First-principles data

| Crystal | System | Theory | Remark | Result |
|---|---|---|---|---|
| Si–N bond-breaking reaction between HF2⁻ and a cluster mimicking silicon nitride (Si(NH2)3-NHSi(OH)3) under aqueous conditions | 3 further explicit waters, etchant at 1 mol/L, associative path | ωB97M-V/C-PCM//B3LYP-D4 | this method missed its lab check | free energy of the pre-reaction complex with respect to the isolated reactants at 25 °C 11.0 kJ/mol; activation free energy from the separated reactants to the first transition state (Si–F bond formation) at 25 °C 34.9 kJ/mol; relative free energy ΔG of the adduct IM1 at 25 °C (separated reactants taken as zero) -19.7 kJ/mol; relative Gibbs energy of TS2 (2 H transfers, 25 °C, separated reactants = 0) 31.2 kJ/mol; second-intermediate free energy referenced to the free reactants (adduct, 25 °C) 1.7 kJ/mol; ΔG(separated reactants → H-transfer TS3) at 25 °C 10.9 kJ/mol |
| Si–C bond cleavage in the SiC or SiCO cluster model Si(OH)3-CH2SiH3 by HF in aqueous solution | 3 further explicit waters, etchant at 1 mol/L, dissociative path | ωB97M-V/C-PCM//B3LYP-D4 | this method missed its lab check | free energy of the pre-reaction complex with respect to the isolated reactants at 25 °C 18.1 kJ/mol; G(TS1) − G(separated reactants) for H transfer at 25 °C 158.3 kJ/mol; ΔG for forming the first intermediate from the separated reactants at 25 °C, prior to bond cleavage 158.7 kJ/mol; Gibbs free energy of the second intermediate (bond cleaved, nothing in its place) relative to the separated reactants at 25 °C 117.2 kJ/mol; ΔG_PC relative to isolated reactants (T = 25 °C) -81.2 kJ/mol |
| aqueous oxidation of the Si-Si bond of SiH-Si under the dimer of a nine-atom cage cut from Si(100) and capped with H (a cluster model of silicon) by peracetic acid | 3 further explicit waters, etchant at 1 mol/L, one-step oxidation | ωB97M-V/SMD//B3LYP-D4 | this method missed its lab check | free energy of the pre-reaction complex with respect to the isolated reactants at 25 °C 21.2 kJ/mol; Gibbs energy of the transition state relative to the separated reactants (2 Si-O bonds form, Si-Si breaks, O-O breaks and 4 H transfers, 25 °C) 112.8 kJ/mol; ΔG_PC relative to isolated reactants (T = 25 °C) -455.3 kJ/mol |
| Si–N bond-breaking reaction between H2PO4⁻ and a cluster mimicking silicon nitride (SiF3-N(SiH3)2) under aqueous conditions | 3 further explicit waters, etchant at 1 mol/L, associative path | PBE0-D3(BJ)/SMD//B3LYP-D4 | this method missed its lab check | free energy of the pre-reaction complex with respect to the isolated reactants at 25 °C 32.8 kJ/mol; activation free energy from the separated reactants to the first transition state (Si–O bond formation) at 25 °C 40.5 kJ/mol; relative free energy ΔG of the adduct IM1 at 25 °C (separated reactants taken as zero) 38.2 kJ/mol; G(TS2) − G(separated reactants) for H transfer at 25 °C 35.7 kJ/mol; second-intermediate free energy referenced to the free reactants (adduct, 25 °C) -18.9 kJ/mol; G_rel of the 3rd TS (Si-O bond-forming step, T = 25 °C, zero at separated reactants) 17.9 kJ/mol |